L11 PtCu (R-3m), (10-10) top surface, current in that plane and perpendicular to [-12-10], single crystal with fully diffuse surfaces / r2SCAN + a Boltzmann size-effect model (remark: not checked against measurements; its bulk resistivity comes from a calculation that missed its lab check) / electrical resistivity at T = 295 K for a square cross-section interconnect line with 5 nm width: 40.3 micro-ohm cm / electrical resistivity at T = 295 K for a square cross-section interconnect line with 10 nm width: 22.3 micro-ohm cm / electrical resistivity at T = 295 K for a square cross-section interconnect line with 20 nm width: 13.3 micro-ohm cm
PtAl2 (platinum dialuminide) (#225), interstitial O atom (O_{i}), lowest-energy site, O coordinated by 2 Al and 1 Pt / r2SCAN / O vibrational energy ħω (lowest of three modes, frozen host lattice): 13 meV / energy quantum of the second-highest of the three localised oxygen vibrations with the host held fixed: 48 meV / highest vibrational mode energy ħω of O (host atoms fixed): 96 meV
zinc-blende SiGe, interstitial Si (Si_{i}), an ordered alloy, charge -1, spin 1/2, about C1 symmetry, nucleus: Si with 1 Si at 2.37 Å and 3 Ge at 2.41 to 2.42 Å, 2.92 Å from the atom with the most spin / PBEsol on HSE06 geometries (remark: the state is in doubt; probably depends on the cell's size; the isotropic part lacks core polarization) / isotropic hyperfine interaction with the ²⁹Si nucleus: -107 MHz / ²⁹Si anisotropic hyperfine parameter b (with A∥ = a + 2b): -2.02 MHz
CH2CHCH adsorbate on the NiAl(110) slab with mixed Al–Ni termination and a pre-existing adlayer of 6.4 Al(CH3) units per nm², supercell area of 0.94 nm² / r2SCAN+rVV10//rev-vdW-DF2 (remark: the same calculation in rev-vdW-DF2 missed its lab check on clean surfaces; the layer rearranges into a higher form than its reference, and a lower one may exist; an adsorbed state may be short-lived) / ΔE_f [CH4(g)/H2(g) reference]: 4.79 eV / change in adsorbate binding energy from the clean surface (positive = weakened, negative = strengthened): 1.21 eV
uncovered amorphous HfO2 surface, etch step *HfF + HF(g) → *HfF-F + H (on 1 O) (HF splitting its H-F bond; once the site has reacted with 1 HF), 1.19 nm² supercell / ωB97M-V//r2SCAN+rVV10 (remark: not checked against measurements; one patch of a glass that a learned potential made) / E_a from the adsorbed state: 0.43 eV / E_TS − E_separated reactants: -0.14 eV / transition-state energy relative to the final state, E_TS − E_FS: 0.39 eV
CoSi2 (Fm-3m), free-standing 3.1 nm thick (100) film, 23 atomic layers, both faces Si-terminated, 300 K, current along [011] / PBEsol on rescaled r2SCAN geometries (remark: not checked against measurements) / conductance per unit width in the ballistic limit: 31.6 G₀/nm / ballistic electrical conductance divided by cross-section area: 0.791 ×10¹⁵ S/m² / (G_bal/A)/(G_bal/A)_bulk: 0.984 / bulk-normalized conductivity (CRTA, same τ as bulk): 0.872
wurtzite AlN co-doped with B (12.5% of cation sites) and Y (12.5% of cation sites), σ = 0, Al36B6Y6N48 SQS (one configuration), homogeneous P reversal, wurtzite → h-BN-like → inverted wurtzite / HSE06 on r2SCAN+rVV10 geometries / theoretical band-gap energy (at the transition state): 3.6 eV
gas-phase reaction Ni(iPr-dad)2 → Ni(iPr-dad) + iPr-dad, iPr-dad: 1,4-diisopropyl-1,4-diazabutadiene / optB88-vdW//PBE0-D3(BJ) (remark: not checked against measurements; a ground state's spin is unsure) / ΔH_298K of reaction: 282.2 kJ/mol